a-SiO2 (4.1 OH/nm²), reaction O-[C8H11O2Si]* + MoO2Cl2 → O-MoOCl2(O[C8H11O2Si])* at a full inhibitor layer of trimethoxy(phenyl)silane (bound by SiPh(OMe)3 + H* → SiC8H11O2* + CH4O; 2.1 per nm²), less one molecule per cell,, supercell area of 1.45 nm²; optB88-vdW//r2SCAN+rVV10 (remark: not checked against measurements; one patch of a glass that a learned potential made; the reference layer relaxed to a lower form; the slab has a lower form); transition-state energy relative to the separated reactants: 0.79 eV; activation energy E_a referenced to the adsorbed state: 1.86 eV; adsorbed-product state energy with respect to the isolated reactants: -0.21 eV
Ru(0001) (clean surface), reaction Ru(EtCp)2 → C14H17Ru* + H* (by C-H scission; Ru(EtCp)2 = bis(ethylcyclopentadienyl)ruthenium) at a full inhibitor layer of benzotriazole (bound by benzotriazole → C6H5N3*; 1.9 per nm²), less one molecule per cell,, supercell area of 1.57 nm²; rev-vdW-DF2//r2SCAN+rVV10 (remark: not checked against measurements); transition-state energy relative to the separated reactants: -0.96 eV; activation energy E_a referenced to the adsorbed state: 0.10 eV; increase in TS energy caused by the inhibitor, relative to the uninhibited surface, each at its best site: 0.88 eV; adsorbed-product state energy with respect to the isolated reactants: -1.67 eV
bare TiN(100), reaction [C2H5O]* + HfCl4 → Cl* + [C2H5O]HfCl3 at a full inhibitor layer of ethanol (bound by EtOH → C2H5O* + ½ H2; 6.7 per nm²), less one molecule per cell,, 1.78 nm² cell; rev-vdW-DF2//r2SCAN+rVV10 (remark: not checked against measurements; from a constrained structure, not a true saddle; the constraint may raise the top; the products lie above the transition state); transition-state energy relative to the separated reactants: 0.03 eV
non-crystalline Si3N4 with 4.3 surface NH2 and 4.3 surface NH per square nanometer, reaction N-H* + Hf(NMe2)4 → N-Hf(NMe2)3* + HNMe2 (Hf(NMe2)4 = tetrakis(dimethylamido)hafnium) at a full inhibitor layer of methanesulfonic acid (bound by MeSO3H + NH2* → CH3SO3* + NH3; 3.4 per nm²), less one molecule per cell,, supercell area of 1.16 nm²; r2SCAN+rVV10 (remark: not checked against measurements; its edge-sharing tetrahedra may be unusually reactive; one patch of a glass that a learned potential made; the slab has a lower form); transition-state energy relative to the separated reactants: 0.25 eV; activation energy E_a referenced to the adsorbed state: 1.27 eV; increase in TS energy caused by the inhibitor, relative to the uninhibited surface, each at its best site: 1.16 eV; adsorbed-product state energy with respect to the isolated reactants: -0.06 eV; reaction energy between isolated reactants and isolated products: -0.30 eV
bare W(110), reaction Ru(EtCp)2 → C14H17Ru* + H* (by C-H scission; Ru(EtCp)2 = bis(ethylcyclopentadienyl)ruthenium) at a full inhibitor layer of bis(dimethylamino)dimethylsilane (bound by SiMe2(NMe2)2 → SiC4H12N* + C2H6N*; 1.3 per nm²), less one molecule per cell,, 1.48 nm² cell; optB88-vdW//r2SCAN+rVV10 (remark: not checked against measurements); transition-state energy relative to the separated reactants: -2.09 eV; activation energy E_a referenced to the adsorbed state: 0.67 eV; increase in TS energy caused by the inhibitor, relative to the uninhibited surface, each at its best site: 1.03 eV; adsorbed-product state energy with respect to the isolated reactants: -2.98 eV
a-HfO2 (6.7 OH/nm²), reaction O-H* + Hf(NEtMe)4 → O-Hf(NEtMe)3* + HNEtMe (Hf(NEtMe)4 = tetrakis(ethylmethylamido)hafnium) at a full inhibitor layer of (dimethylamino)trimethylsilane (bound by SiMe3(NMe2) + H* → SiC3H9* + C2H7N; 2.5 per nm²), less one molecule per cell,, supercell area of 1.19 nm²; HSE06-D3(BJ)//r2SCAN+rVV10 (remark: not checked against measurements; one patch of a glass that a learned potential made; the top may be a constrained point on the way into the layer); transition-state energy relative to the separated reactants: -0.74 eV; increase in TS energy caused by the inhibitor, relative to the uninhibited surface, each at its best site: 1.45 eV
amorphous Al2O3 with 7.2 OH per nm², reaction [C6H6N]* + MoOF4 → F* + [C6H6N]MoOF3 at a full inhibitor layer of aniline (bound by aniline + OH* → C6H6N* + H2O; 4.5 per nm²), less one molecule per cell,, 1.11 nm² cell; r2SCAN+rVV10 (remark: not checked against measurements; from a constrained structure, not a true saddle; one patch of a glass that a learned potential made; the slab has a lower form); transition-state energy relative to the separated reactants: -0.20 eV; activation energy E_a referenced to the adsorbed state: 1.01 eV
bare Cu(111), reaction HfCp(NMe2)3 → C11H22HfN3* + H* (by C-H scission; HfCp(NMe2)3 = (cyclopentadienyl)tris(dimethylamido)hafnium) at a full inhibitor layer of pyrrole (bound by pyrrole → C4H4N* + ½ H2; 4.0 per nm²), 1.48 nm² cell; r2SCAN+rVV10 (remark: not checked against measurements; an unconfirmed saddle; the inhibitors move aside, over an unknown barrier); transition-state energy relative to the separated reactants: 0.11 eV; activation energy E_a referenced to the adsorbed state: 1.03 eV; increase in TS energy caused by the inhibitor, relative to the uninhibited surface, each at its best site: 0.76 eV